DFT (PBEsol) gives BiInO₃ (space group C2/m, monoclinic) a formation energy of -1.36 eV per atom.
DFT (PBE) gives VNbO₄ (space group Cmmm, orthorhombic) a lattice constant a of 6.623 Å, a lattice constant b of 6.731 Å, a lattice constant c of 2.999 Å, a density of 5.164 g/cm³ and a mean distance to the nearest neighbour of 2.000 Å.
PET-OMat-S+D3(BJ) (machine-learned potential) gives Hf₃ZrS₈ (space group C2/m, monoclinic) a volume of 21.6 Å³ per atom.
DFT (PBE) predicts that InAlAsSb (space group R3m, rhombohedral) (remark: doubtful) has an elastic constant C44 of 22.62 GPa, a Poisson's ratio (Hill average) of 0.276, a Vickers hardness (empirical estimate) of 3.853 GPa, a longitudinal speed of sound in a polycrystal of 4.185 km/s, a transverse speed of sound in a polycrystal of 2.328 km/s and an elastic Debye temperature of 248.8 K.
DFT (PBEsol) predicts that GaSc₃O₆ (space group R3, rhombohedral) has a mean electron effective mass of 1.75 electron masses.
HSE06@PBE gives Cd2BeS2Se (space group Imm2) a calculated band gap of 2.56 eV.
DFT-LDA gives Li₂SiO₃ (space group Cmc2₁, orthorhombic) (-1.6% (100) biaxial strain) (remark: without LO-TO splitting) a highest zone-center phonon frequency of 1042 cm⁻¹.
r2SCAN+rVV10 predicts that Al₂S₃ (space group Cc, monoclinic) (cell parameters taken from Ga₂S₃) has a hole mass (harmonic mean over directions) of 1.418 m_e.
SevenNet-0 (machine-learned potential) predicts that Mg₃In₂GeO₈ (space group Cm, monoclinic) has a formation energy of -2.11 eV per atom.
B3PW91 predicts that In₂AlAsSb₂ (space group P3m1, trigonal) (pressurized to 2 GPa) has a calculated smallest direct gap of 0.546 eV.
PBE0@PBE gives Mg₂CdZnSe₄ (space group Pm, monoclinic) a calculated band gap of 3.12 eV.
HSE06 hybrid DFT predicts that YAlO₃ (space group R32, rhombohedral) has a calculated smallest direct gap of 6.045 eV.
PBE+D3(BJ) gives Mo₂Se₃Te (space group P3m1, trigonal) (+0.5% (0001) biaxial strain) a hole mass (harmonic mean over directions) of 1.090 m_e, an energy relative to the unstrained cell of 0.589 meV/atom and a mean in-plane stress, positive in tension of 1.013 GPa.
DFT (PBEsol) predicts that NaZn₄Bi₂ (space group R3̄m, rhombohedral) (cell parameters taken from NaAg₄Bi₂) has a density of states within about 0.2 eV of the Fermi level of 0.345 states/eV per atom.
r2SCAN meta-GGA predicts that In₂Al₄NP₅ (space group Cm, monoclinic) (uniaxial strain ∥ [100]: -0.75%) has a longest distance from In to its first shell of neighbours of 2.530 Å and a mean transverse strain of 0.204 %.
PET-OMAD-S (machine-learned potential) gives Sn₄Ge₃Si₅ (space group Cm, monoclinic) a lowest optical phonon at the zone centre (negative if imaginary) of 24.90 cm⁻¹.
BLYP predicts that CsMn₂Bi₂ (space group I4/mmm, tetragonal) (remark: not the ground state; doubtful: it includes the strain energy of another functional's geometry) has a formation energy of 0.02 eV per atom.
GW (G₀W₀@PBE) gives CaAl2ZrO6 (space group R32) (at 4.5 GPa) a calculated smallest direct gap of 5.604 eV.
DFT (PBEsol) gives Cr3SnP (space group P-421m) (remark: doubtful) a density of states within about 0.2 eV of the Fermi level of 0.643 states/eV per atom, a spin polarisation near the Fermi level of 34.37 % and a largest spin moment on one atom of 2.105 μB.
r2SCAN meta-GGA predicts that Ti₂MoAlC₂ (space group P6₃mc, hexagonal) ((112̄0) in-plane biaxial strain of -3%, no out-of-plane cell relaxation) has a mean distance to the nearest neighbour of 2.169 Å, a shortest distance from C to its first shell of neighbours of 2.035 Å and a longest distance from C to its first shell of neighbours of 2.167 Å.
SevenNet-0 (machine-learned potential) gives GaIn₄P₄As (space group R3m, rhombohedral) an elastic constant C44 of 20.03 GPa, a Poisson's ratio (Hill average) of 0.305, a Vickers hardness (empirical estimate) of 3.613 GPa, a longitudinal speed of sound in a polycrystal of 4.269 km/s, a transverse speed of sound in a polycrystal of 2.263 km/s and an elastic Debye temperature of 254.6 K.
MACE-MPA-0 (machine-learned potential) gives NiSi₂ (space group I4/mcm, tetragonal) (+1.6% (001) biaxial strain) an energy relative to the unstrained cell of 7.648 meV/atom and a mean in-plane stress, positive in tension of 5.988 GPa.
rev-vdW-DF2 gives MgTiO₃ (space group P4mm, tetragonal) (remark: doubtful) a mean electron effective mass of 1.01 electron masses.
PBE+D3(BJ) gives GeSiC2 (space group P-6m2) (+1% uniaxial strain along [0001], other dimensions held) a lowest optical phonon at the zone centre (negative if imaginary) of 47.98 cm⁻¹, a mean electronic relative permittivity of 9.007 and a long-wavelength refractive index (mean over directions) of 3.001.